Calculated properties

crystal & symmetry & theory & remark & maximum atomic magnetic moment μ$_{max}$ [Bohr magnetons] & magnetization [T] & magnitude of the spin polarization at the Fermi level [%] & energy by which FM order is favored over the best competing order [meV per magnetic atom] \\
\hline
tetragonal Al$_{8}$Fe$_{4}$Sm & I4/mmm, #139 & r²SCAN & 4f moments left out; the magnetic order is undecided & 2.05 & 0.44 & 43 & 4 \\